HfAsSe (P4/nmm, No. 129), (001) face / r2SCAN+rVV10 / surface energy: 0.54 J/m2
NaCl-type thorium monophosphide, (100) face / r²SCAN / surface energy: 0.95 J/m2